{"formula": "aqueous-phase scission of the silicon–oxygen bond in Si(OH)3-OSi(OH)3 (a molecular model for SiO2) by the F⁻ ion", "case": "6 added explicit waters, c(etchant) = 1 mol/L, along the associative path", "xc": "r2SCAN-D4/SMD//B3LYP-D4", "remark": "this method missed its lab check; the change with temperature is unreliable", "common logarithm of the transition-state theory (TST) rate per bond per second in 1 molar etchant at 80 °C": 4.2}
{"formula": "hydrolytic cleavage of the Si-C bond in aqueous SiF3-CH3 (a cluster representing a low-k OSG dielectric)", "case": "associative reaction in pure water with 3 more waters included explicitly", "xc": "r2SCAN-D4/SMD//B3LYP-D4", "remark": "this method missed its lab check; the change with temperature is unreliable", "decadic logarithm of the Eyring–Polanyi rate per bond in s⁻¹ at 80 °C in neat water": -8.3, "decadic logarithm of the Eyring–Polanyi rate per bond in s⁻¹ at 160 °C in neat water": -6.0}